DFT results

| Compound | Symmetry | System | Method | Remark | Dipolar ⁶³Cu hyperfine coupling A_dip (A∥ = A_iso + 2A_dip) [MHz] |
|---|---|---|---|---|---|
| C-type Y2O3 | - | Cu on the Y site, charge 0, spin 1, on the Y site with 6 O at a mean 2.28 Å, about S6 symmetry, nucleus: Cu with 6 O at 2.13 Å, part of the defect and with the most spin | r2SCAN on HSE06 geometries | transition-metal guests' couplings missed their lab check; the orbital term is left out, and may be large | -19.3 |
| alpha-quartz SiO2 | #154 | pair made of Hf on the Si site and a Cu interstitial defect, charge +2, spin 1/2, about C1 symmetry, nucleus: Cu with 4 O at 1.89 to 2.24 Å, part of the defect and with the most spin | PBEsol on HSE06 geometries | transition-metal guests' couplings missed their lab check; the orbital term is left out, and may be large | 204 |